First-principles data

Formula, Space group, System, Functional, Remark, Result, observed
LiGeBO₃, "P2₁, #4", -, hybrid DFT (HSE06), -, calculated VBM–CBM gap 5.11 eV, -
Mo₃TeS₃, "R-3, #148", -, r2SCAN+rVV10, -, crystal density 6.20 g/cm3; energy above the lowest-energy combination of other phases 35 meV/atom; E_coh 4.92 eV per atom; DOS at EF 0.58 per eV per atom, -
AlTeI₇, "Pc, #7", -, r2SCAN+D4, -, crystal density 4.14 g/cm3; energy above the lowest-energy combination of other phases -10 meV/atom, -
V3MnB2, Amm2, -, DFT (r2SCAN), -, maximum on-site magnetic moment 2.31 Bohr magnetons; spontaneous magnetization 0.03 T; magnitude of the spin polarisation P at the Fermi energy 20 %, -
Ba₂B₃O₄F₅, "P2₁, #4", -, DFT (r2SCAN), -, volume per atom 11.7 Å3/atom, -
HfZrO₄, "I-4m2, #119", -, DFT (r2SCAN), -, optical dielectric constant calculated with r2SCAN 4.00, -
PbMnO(BO₃), "Pnma, #62", -, DFT-PBEsol, -, crystal density 6.62 g/cm3, -
GaAlO₃, "P6₃/mmc, #194", -, hybrid DFT (HSE06), -, formation enthalpy -2.50 eV per atom, -
(SBr₂Cl)(SO₃Cl), "P-1, #2", -, r2SCAN+D4, -, formation enthalpy -0.62 eV per atom, -
Ba2ZnWO6, Fm-3m, -, r2SCANh, -, calculated minimum direct energy gap 4.40 eV; crystal density 7.72 g/cm3; energy above the lowest-energy combination of other phases -18 meV/atom, -
Co₂FeGa, "Pm-3m, #221", -, DFT-PBE, -, magnetic moment 1.25 μB/atom, Co2FeGa (Heusler): saturation moment per atom = 1.26 μB
LuPd₂Al₃, "P6/mmm, #191", -, DFT (r2SCAN), -, volume per atom 17.2 Å3/atom, -
Ta₃Rh₂IrSn₃, "Imm2, #44", start: r²SCAN, GW (G0W0@r2SCAN), -, calculated VBM–CBM gap 1.35 eV, -
BaSrNb₂O₆, "Fm-3m, #225", -, DFT-PBEsol, -, logarithmic average phonon frequency ω_log 32.0 meV; λ⟨ω²⟩ 454 meV², -
KNaCoO₃, "I4mm, #107", -, r2SCAN+U, -, maximum on-site magnetic moment 2.87 Bohr magnetons; spontaneous magnetization 0.00 T; ferromagnetic stabilization energy relative to the lowest competing magnetic order -114.5 meV per magnetic atom, -
BaGdMnAsTe₂, "Cmcm, #63", -, DFT (r2SCAN), -, volume per atom 30.9 Å3/atom, -
double perovskite Cs₂BiCuCl₆, "Fm-3m, #225", -, HSEsol, -, magnetic moment 0.00 μB/atom, -
As₂O₂Cl₆, "C2/m, #12", -, r2SCAN+rVV10, -, volume per atom 25.4 Å3/atom, -
Sr₂FeRuO₆, "I4/m, #87", -, DFT (r2SCAN), -, volume per atom 12.0 Å3/atom, -
TiCCl₄F₄, "P-1, #2", -, r2SCAN+rVV10, -, formation enthalpy -1.93 eV per atom, -
CaBe₃O₄, "C222₁, #20", -, DFT (r2SCAN), -, magnetic moment 0.00 μB/atom, -
RbTaMoO₆, "Ima2, #46", -, hybrid DFT (HSE06), -, calculated minimum direct energy gap 4.21 eV, -
CuMn₂F₆, "P1, #1", -, r2SCAN+U, -, formation enthalpy -2.55 eV per atom, -
Ba₂Sr₂As₂Te, "P6₃/mmc, #194", -, r2SCAN+rVV10, -, volume per atom 38.5 Å3/atom, -
V2CoB5, Cmcm, -, DFT-PBE, -, volume per atom 7.8 Å3/atom, -
TbCo₂B₂, "I4/mmm, #139", -, DFT-PBE, 4f moments left out, magnetic moment 0.00 μB/atom, -
Cs₂HgO₂, "I4/mmm, #139", -, hybrid DFT (HSE06), -, calculated minimum direct energy gap 3.59 eV, -
NaHfIrSn, "F-43m, #216", -, DFT (r2SCAN), -, calculated VBM–CBM gap 1.80 eV, -
EuB₂O₃F₂, "P321, #150", -, r2SCAN+rVV10, -, volume per atom 9.5 Å3/atom, -
MnH₂, "P4₂/mnm, #136", -, DFT (r2SCAN), -, volume per atom 7.4 Å3/atom, -
BiAuSeCl₂, "Cmcm, #63", -, r2SCAN+D3, -, volume per atom 25.6 Å3/atom, -
Cs₂S₂O₇, "Imm2, #44", -, DFT (r2SCAN), -, crystal density 3.27 g/cm3; E_coh 4.24 eV per atom, -